Formula	Space group	Theory	Remark	Result
Ti₂O(PO₄)₂·2H₂O	P1̄	DFT (r2SCAN)	-	elastic constant (C11) 124 GPa; elastic constant (C12) 36.1 GPa; elastic constant (C13) 33.1 GPa; elastic constant (C22) 60.1 GPa; elastic constant (C23) 54.8 GPa; elastic constant (C33) 141 GPa
PuLaK₂O₆	Fm3̄m	hybrid DFT (HSE06)	-	computed least direct gap 3.36 eV
HgTl₂Cl₃F	Immm	r2SCAN+rVV10	-	electrons per atom (filled shells, Tl 6s) 2.0; band centre from the valence band top (filled shells, Tl 6s) -3.29 eV; electrons per atom (filled shells, Tl 6p) 0.5; band centre from the valence band top (filled shells, Tl 6p) -2.47 eV; electrons per atom (filled shells, Hg 5d) 9.9; band centre from the valence band top (filled shells, Hg 5d) -5.32 eV
mullite-type Mn₂YO₅	-	r2SCAN+U	-	hole mass (along c) 4.3 m_e; hole mass (along a) 4.3 m_e
CrPdAs	P-62m	DFT (r2SCAN)	-	colour CIELAB (L*) 76; colour CIELAB (a*) -2; colour CIELAB (b*) -1; colour CIELAB (C*) 2
Rh4Ir4Pt	I4/mmm	DFT (r2SCAN)	-	volume 14.1 Å³/atom
Sn₂RhNiLa	P4/nmm	DFT (r2SCAN)	-	nearest neighbours (Ni–Sn) 2.53 Å; nearest neighbours (Rh–Sn) 2.64 Å; nearest neighbours (La–Sn) 3.37 Å
ScMnSe₃	R3̄	DFT (r2SCAN)	-	states at the Fermi level per eV per atom of its element (Mn 3d) 0.39; states at the Fermi level per eV per atom of its element (Sc 3d) 0.16; states at the Fermi level per eV per atom of its element (Se 4p) 0.40
CoFeP₂	Pmn2₁	DFT (r2SCAN)	-	plasma frequency 3.13 eV; rms Fermi velocity 4.16 ×10⁵ m/s; resistivity times mean free path 21.3 ×10⁻¹⁶ Ω m²; lowest plasma frequency 2.41 eV; highest plasma frequency 3.87 eV; resistivity times mean free path along best axis 12.7 ×10⁻¹⁶ Ω m²
InMgScLa	F4̄3m	DFT (r2SCAN)	-	absorption of a small sphere in water (400 to 700 nm) 15 μm²/μm³; absorption of a small sphere in water (700 to 1350 nm) 4.4 μm²/μm³
Ni₂La	I4₁/amd	DFT (r2SCAN)	metallic, and in good metals electrons carry most of the heat	bulk over shear modulus 4.11; longitudinal sound speed 4.04 km/s; transverse sound speed 1.73 km/s; mean sound speed 1.95 km/s; Debye temperature 218 K; minimum lattice thermal conductivity 0.59 W/(m K)
C₈H₆BrN	P1̄	r2SCAN+rVV10	-	mean Bader charge (C) 0.12 e; mean Bader charge (H) 0.06 e; mean Bader charge (N) -1.29 e; mean Bader charge (Br) -0.03 e